r2SCAN run on orthorhombic PdZn2In in Cmcm finished: wavelength (dip in reflectance) = 600 nm, reflectance (dip in reflectance) = 62 %
r2SCAN run on orthorhombic Y2CuGa3 in Pmm2 finished: interband ε2 (3 eV) = 9.6, interband ε2 (5 eV) = 9.9
r2SCAN run on Sc2CoZn16 in R3m finished: energy of formation = -0.18 eV per atom
r2SCAN run on monoclinic Ag6SeF5 in C2/m finished: net moment = 0.00 μB per atom